Calculated properties

Task: estimate the r2SCAN result for AlP [P42/mnm] (-1.5% uniaxial strain along [001]).
Answer: energy relative to the unstrained cell 2.126 meV/atom and uniaxial stress, positive in tension -2.125 GPa

Task: estimate the MS0 result for LuSb2O4Cl [P4/mmm] (+0.8% (100) biaxial strain).
Answer: calculated smallest direct gap 1.691 eV

Q: What does HISS give for BeCdSSe [P3m1]?
A: The volume is 20.9 Å³/atom.

Q: What does r2SCAN give for ZnMgSi2P4 [I-4]?
A: The hole mass (harmonic mean over directions) is 0.331 m_e.

Q: What does HSE06 give for Cd2CuAs2O8 [P-1]?
A: The largest spin moment on one atom is 0.741 μB.

Q: What does r2SCAN give for Al3In2As2Sb3 [R3m] (-1.5% (0001) biaxial strain)?
A: The volume is 28.4 Å³/atom.

Task: estimate the r2SCAN result for Sn2ZnCuSb4 [I-4] (at p = 4.5 GPa) (remark: without LO-TO splitting).
Answer: highest zone-center phonon 236 cm-1

Task: estimate the MACE-MPA-0 (machine-learned potential) result for CoAgSn4 [P4/mmm].
Answer: shear modulus (Hill average) 21.80 GPa, Young's modulus (Hill average) 58.99 GPa, elastic constant C11 99.51 GPa, elastic constant C12 56.50 GPa, elastic constant C13 47.39 GPa and elastic constant C33 100.3 GPa

Task: estimate the MACE-MPA-0 (machine-learned potential) result for Al4Ni5Ti [P4/mmm].
Answer: shear modulus (Hill average) 56.84 GPa, Young's modulus (Hill average) 152.8 GPa, elastic constant C11 202.7 GPa, elastic constant C12 138.4 GPa, elastic constant C13 150.8 GPa and elastic constant C33 181.9 GPa

Task: estimate the PBEsol result for Sn2La4Ca2CN [I4/mmm].
Answer: density of states within about 0.2 eV of the Fermi level 0.330 states/eV per atom

Task: estimate the r2SCAN result for ZnRbP [P63/mmc] (remark: doubtful).
Answer: electron effective mass 0.18 m_e

Q: What does r2SCAN-L give for Co4Ni4AsP3 [I4mm] (at 2.5 GPa)?
A: The density of states within about 0.4 eV of the Fermi level is 0.386 states/eV per atom.

Task: estimate the LDA result for MoNiCuAl [F-43m] (remark: doubtful).
Answer: volume 12.5 Å³/atom

Task: estimate the PBEsol result for Pd7V [I4/mmm] (under uniaxial strain of +1% in the [110] direction).
Answer: density of states within about 0.2 eV of the Fermi level 1.018 states/eV per atom, energy relative to the unstrained cell 0.938 meV/atom and uniaxial stress, positive in tension 2.175 GPa

Q: What does r2SCAN give for HgAu2SiSe2Te2 [Fmm2] (remark: without LO-TO splitting)?
A: The highest zone-center phonon is 368 cm-1.

Q: What does rVV10 give for IO2F [Cc]?
A: The calculated band gap is 2.55 eV.